Simulation summary

crystal & symmetry & system & method & remark & result \\
\hline
SnGe & #186 & - & PBEsol & doubtful & average DOS within approximately ±0.2 eV of the Fermi level 0.042 states/eV per atom \\
ZrN & P63/mmc & +2.25% biaxial strain in the (10-10) plane & revPBE & - & average DOS within approximately ±0.2 eV of the Fermi level 0.303 states/eV per atom \\
NiFe4 & #69 & +2% biaxial strain in the (001) plane & PBEsol & - & average DOS within approximately ±0.2 eV of the Fermi level 1.086 states/eV per atom; largest local spin magnetic moment μ_spin 2.414 μ_B; mean biaxial stress (tension positive) 5.961 GPa \\
Sn2VSe6 & #164 & +2.25% shear strain between [11-20] and [0001] & LDA & - & average DOS within approximately ±0.2 eV of the Fermi level 0.392 states/eV per atom; degree of spin polarisation around E_F 69.41 %; largest local spin magnetic moment μ_spin 1.514 μ_B \\
Ta2TiZrSi2 & #38 & at 12 GPa & PBE & - & average DOS within approximately ±0.2 eV of the Fermi level 0.801 states/eV per atom \\
L12 NiPt3 & #221 & - & PBE & - & average DOS within approximately ±0.2 eV of the Fermi level 1.547 states/eV per atom; avg. Fermi velocity v_F 3.175 10⁵ m/s; largest local spin magnetic moment μ_spin 0.604 μ_B \\
Pt6GeSi2 & #174 & +2% uniaxial strain along [0001], other dimensions held & SCAN & - & average DOS within approximately ±0.2 eV of the Fermi level 0.204 states/eV per atom \\
Mo2BaAs2 & #139 & on the lattice of BaCr2As2 & PBE & - & average DOS within approximately ±0.2 eV of the Fermi level 0.697 states/eV per atom \\
VRuO4 & #65 & - & PBE & - & average DOS within approximately ±0.2 eV of the Fermi level 0.575 states/eV per atom \\
Ta5Al2C3 & R-3m & - & BLYP & - & average DOS within approximately ±0.2 eV of the Fermi level 0.211 states/eV per atom \\
Ga2Pt3La & #191 & +2% biaxial strain in the (0001) plane & r2SCAN & - & average DOS within approximately ±0.2 eV of the Fermi level 0.358 states/eV per atom; strain energy 11.79 meV per atom; mean biaxial stress (tension positive) 4.925 GPa \\
MoNbCSi & #160 & -2.4% biaxial strain in the (11-20) plane & PBEsol & - & average DOS within approximately ±0.2 eV of the Fermi level 0.801 states/eV per atom; avg. Fermi velocity v_F 3.676 10⁵ m/s; strain energy 13.36 meV per atom; mean biaxial stress (tension positive) -6.891 GPa \\